Calculated properties

Q: What does HSE06+D3(BJ) give for a neutral Cl vacancy defect (Vac_Cl) (1-fold site) in OsCl₄ in Cmmm (30-atom host supercell)?
A: The computed energy gap between occupied and unoccupied states is 1.126 eV, the net μ_spin per cell is 1 μB and the max. atomic spin moment ms is 1.274 μB.

Q: What does r2SCAN give for Nb2W4Mo3 in P-3m1?
A: The cell volume per atom is 16.2 Å³ per atom.

Q: What does r2SCAN give for the (112̄0) surface of Ba₅Sr₂Au₂ in P3̄m1 (6.7 Å thick film)?
A: The mean NN distance is 3.678 Å, the film thickness measured between the outermost atomic centers is 4.558 Å and the minimum distance between any two atoms is 3.178 Å.

Task: estimate the r2SCAN result for the (111) surface of RuIr₃ in Pm3̄m (11.0 Å thick film).
Answer: mean NN distance 2.655 Å, film thickness measured between the outermost atomic centers 8.729 Å and minimum distance between any two atoms 2.621 Å

Task: estimate the PBEsol result for the (100) surface of Mg2YAu2 in I4/mmm (4.0 Å film).
Answer: computed bandgap energy 0.00 eV

Q: What does rVV10 give for a substitutional Cu impurity at the Sn site (Cu_Sn) (site 2 of 5) in Sn₇ZnO₈ in Amm2 (1 out of 14)?
A: The net μ_spin per cell is 1 μB and the max. atomic spin moment ms is 0.565 μB.

Q: What does HSE06 give for the (101) surface of Mo₄BSi in P4/mcc (9.2 Å thick film)?
A: The mean density of states in a window of roughly ±0.2 eV centred on EF is 0.335 states/eV per atom.

Q: What does PET-OMat-S (machine-learned potential) give for ZrTi3C2S2 in P3m1?
A: The bulk modulus is 174 GPa.

Task: estimate the DD-r2SCANH result for a substitutional Pd impurity at the Rh site (Pd_Rh) in AgRhF₄ in Cmmm (25% Pd substitution).
Answer: computed energy gap between occupied and unoccupied states 1.103 eV, net μ_spin per cell 1 μB and max. atomic spin moment ms 0.914 μB

Task: estimate the HSE06 result for the (100) surface of Al5P4Sb in I-4 (4.4 Å film).
Answer: computed lowest direct bandgap 0.789 eV

Task: estimate the r2SCAN+SOC result for a neutral Ga vacancy defect (Vac_Ga) (4-fold site) in Sr₂Zn₄Ga₃Ge in C222 (30 atoms per supercell, pure elements as reference) (remark: doubtful: it includes the strain energy of another functional's geometry).
Answer: formation energy E_f 0.57 eV

Task: estimate the r2SCAN result for the (100) surface of Cd₃SSeTe in Imm2 (4.4 Å thick film).
Answer: mean NN distance 2.559 Å, film thickness measured between the outermost atomic centers 4.100 Å and minimum distance between any two atoms 2.462 Å